Mo(CO)4* on Mo(111)
functional: rev-vdW-DF2
minimum Mo-Mo bond length between adsorbate and surface: 2.73 angstrom
shortest interfacial C–Mo bond, adsorbate C to surface Mo: 2.04 angstrom
shortest interfacial O–Mo bond, adsorbate O to surface Mo: 2.17 angstrom
maximum Mo–C bond distance in the adsorbate: 2.28 angstrom
maximum C–O bond distance in the adsorbate: 1.31 angstrom